| crystal | space group | method | result |
|---|---|---|---|
| Cd3TeO6 | P21/c | DFT (r2SCAN) | shortest Te–O distance 1.92 Å; shortest Cd–O distance 2.21 Å |
| AlPt5Ni2Y2 | P4/mbm | DFT (r2SCAN) | mean Bader charge on yttrium atoms 1.81 e; mean Bader charge on nickel atoms -0.04 e; mean Bader charge on platinum atoms -1.06 e; mean Bader charge on aluminum atoms 1.76 e |